crystal  space group  case  functional  result
RuTi3  #225  (110) slab, 4.4-Å-thick slab  HSE06  DOS within ~0.2 eV of EF 0.535 states/eV per atom; spin polarization near EF -21.55 %; highest spin moment of any atom 1.571 μB
TiGe  Cmcm  (001) surface, 16.5 Å film  PBEsol  DOS within ~0.2 eV of EF 0.566 states/eV per atom
Al2RhNb  #123  -  HSE06  DOS within ~0.2 eV of EF 0.301 states/eV per atom; mean magnitude of the group velocity on the Fermi surface 6.051 10⁵ m/s
Zn4Rh5Si  #123  (101) slab, 11.6-Å-thick slab  optB86b-vdW  DOS within ~0.2 eV of EF 0.572 states/eV per atom